{"formula": "InZrF5", "sg": "P21/c", "xc": "r2SCAN", "mean Bader basin volume (In) [Å³]": 29.0, "mean Bader basin volume (Zr) [Å³]": 9.3, "mean Bader basin volume (F) [Å³]": 13.6}
{"formula": "NiIrCu14", "sg": "Amm2, #38", "xc": "r2SCAN", "mean Bader basin volume (Ni) [Å³]": 11.1, "mean Bader basin volume (Ir) [Å³]": 17.0, "mean Bader basin volume (Cu) [Å³]": 11.3}
{"formula": "ZnGa2Al", "sg": "P4/mmm, #123", "xc": "r2SCAN", "mean Bader basin volume (Zn) [Å³]": 14.9, "mean Bader basin volume (Ga) [Å³]": 18.0, "mean Bader basin volume (Al) [Å³]": 13.9}
{"formula": "TlCaPO4", "sg": "P21/m, #11", "xc": "r²SCAN+rVV10", "mean Bader basin volume (Tl) [Å³]": 30.5, "mean Bader basin volume (Ca) [Å³]": 12.0, "mean Bader basin volume (P) [Å³]": 2.8, "mean Bader basin volume (O) [Å³]": 16.0}
{"formula": "La2ON", "sg": "P-3m1, #164", "xc": "r2SCAN", "mean Bader basin volume (La) [Å³]": 20.8, "mean Bader basin volume (O) [Å³]": 13.9, "mean Bader basin volume (N) [Å³]": 15.0}
{"formula": "Ti2Mn4Ga3", "sg": "C2/m, #12", "xc": "r2SCAN", "mean Bader basin volume (Ti) [Å³]": 11.4, "mean Bader basin volume (Mn) [Å³]": 14.7, "mean Bader basin volume (Ga) [Å³]": 17.7}
{"formula": "Sc4SnCSb", "sg": "Cmcm", "xc": "r2SCAN", "mean Bader basin volume (Sc) [Å³]": 11.9, "mean Bader basin volume (Sn) [Å³]": 41.8, "mean Bader basin volume (C) [Å³]": 16.6, "mean Bader basin volume (Sb) [Å³]": 41.2}
{"formula": "CuAgGa", "sg": "P4/nmm, #129", "xc": "r2SCAN", "mean Bader basin volume (Cu) [Å³]": 12.3, "mean Bader basin volume (Ag) [Å³]": 17.6, "mean Bader basin volume (Ga) [Å³]": 14.2}
{"formula": "FrTl4Cl5", "sg": "Immm", "xc": "r²SCAN+rVV10", "mean Bader basin volume (Fr) [Å³]": 42.0, "mean Bader basin volume (Tl) [Å³]": 33.1, "mean Bader basin volume (Cl) [Å³]": 33.8}
{"formula": "CaMgPtIn", "sg": "Cmc21, #36", "xc": "r2SCAN", "mean Bader basin volume (Ca) [Å³]": 14.7, "mean Bader basin volume (Mg) [Å³]": 8.1, "mean Bader basin volume (Pt) [Å³]": 35.4, "mean Bader basin volume (In) [Å³]": 31.3}
{"formula": "Mn2CoAu", "sg": "P4/mmm", "xc": "r2SCAN", "mean Bader basin volume (Mn) [Å³]": 11.3, "mean Bader basin volume (Co) [Å³]": 13.9, "mean Bader basin volume (Au) [Å³]": 20.4}
{"formula": "MnRuPt6", "sg": "C2/m, #12", "xc": "r2SCAN", "mean Bader basin volume (Mn) [Å³]": 9.6, "mean Bader basin volume (Ru) [Å³]": 13.2, "mean Bader basin volume (Pt) [Å³]": 16.2}